| Formula | Case | Method | Remark | Minimum principal strain of the electrode matched to the film (tensile positive) [%] | max. principal electrode strain for lattice matching to the film (tensile > 0) [%] |
|---|---|---|---|---|---|
| ferroelectric Pca2_1 Hf₀.₅Zr₀.₅O₂(001) film sandwiched between Pd(110) electrodes under short-circuit conditions | 8 cation planes thick, ordered alloy, fcc Pd strained to fit the film, abrupt single-domain model, polarization counted from cubic fluorite | r2SCAN+rVV10 | not checked against measurements | -4.9 | -3.1 |
| a shorted capacitor of tetragonal (P4mm) BaTiO3 (001) between V(001) electrodes | 17 cation planes thick, ending in BaO, bcc V strained to fit the film, started as one domain | r2SCAN+rVV10 | not checked against measurements | -5.9 | -5.9 |
| wurtzite ZnO(0001) capacitor with Zr(0001) electrodes under short-circuit boundary conditions | 8 cation planes thick, hcp Zr strained to fit the film, single domain | r2SCAN+rVV10 | not checked against measurements | -0.3 | -0.3 |